Calculated properties

r2SCAN run on cubic PdIn2 [Fm-3m, No. 225] finished: ΔE (rutile) = 180 meV atom⁻¹
r2SCAN run on hexagonal Zr5HgPb3 [P63/mcm, No. 193] finished: ρ = 10.34 g/cm³, signed distance to the hull of all other phases (positive above) = -38 meV atom⁻¹, crystal binding energy relative to isolated atoms = 4.53 eV/atom, D(EF) = 0.65 per eV per atom
r2SCAN run on cubic Ni2TaGa [Fm-3m, No. 225], (211) slab, ISPIN = 1 finished: surface energy γ = 2.3 J m-2
r2SCAN run on Ta2Co21B6 [Fm-3m] finished: cell volume per atom = 10 Å³/atom
r2SCAN+rVV10 run on CaAuAs [P63/mmc], (10-11) surface finished: surface energy γ = 0.9 J m-2
r2SCAN run on rhombohedral SrBiMnFeO6 [R3, No. 146] finished: largest atomic magnetic moment = 3.79 Bohr magnetons, saturation magnetisation μ_0M_s = 0.00 T, magnetic energy difference ΔE = E_other − EFM (lowest-energy other order) = -4 meV per magnetic atom
r2SCAN run on monoclinic Sc3CO2 [C2/m, No. 12] finished: shear modulus G = 133 GPa, Young's modulus = 321 GPa
G0W0 from r2SCAN run on C7H2N2S2F3 [P-1] finished: theoretical Eg,dir − Eg (G0W0, no excitonic effects) = 0.02 eV
r2SCAN run on EuZnSi [P63/mmc], (10-13) surface finished: surface energy γ = 1.1 J m-2
r2SCAN+U run on triclinic Cr8O21 [P-1, No. 2] finished: total magnetic moment per atom = 0.0 Bohr magnetons per atom
r2SCAN run on orthorhombic GdCoAl4 [Cmcm, No. 63] finished: compression modulus = 98 GPa
r2SCAN run on tetragonal MnFe2Co3 [P4/mmm, No. 123] finished: shear modulus G = 126 GPa, Young's modulus = 315 GPa
a learned potential, at 300 K with vibrations, on a structure that the potential relaxed and DFT didn't run on rhombohedral ZnAlPS [R3m, No. 160] finished: volume at room temperature from a machine-learned potential including vibrational effects = 20.07 Å³/atom
r2SCAN run on Th2C2Se [C2/c] finished: E_f = -1.1 eV/atom
r2SCAN run on CsBO2 [R-3c] finished: shear modulus G = 8 GPa, Young's modulus = 22 GPa
HSE06 run on monoclinic Ca2Ni3O8 [C2/m, No. 12] finished: theoretical min. direct gap = 2.72 eV